First-principles data

* PdSi–Si (111) interface, with Se segregated at the interface: r²SCAN with HSE06 band edges (remark: this method failed its lab check) electron barrier 0.69 eV, hole barrier 0.43 eV